DFT results

[HSE06 ΔSCF on r2SCAN+rVV10 geometries] bare rutile TiO2(110), C atom (in C2H6N; bonded to 3 H and N; one of 2 alike) of reacted Hf(NMe2)4 (split into C6H18HfN3 (on O and Ti) and C2H6N (on Ti)), coverage 0.87 per nm² (remark: its lab check passed, but had no case like this; other products may be lower): C 1s BE (vs. E_vac of the adsorbate-free surface, one-point calibration to experiment) = 291.24 eV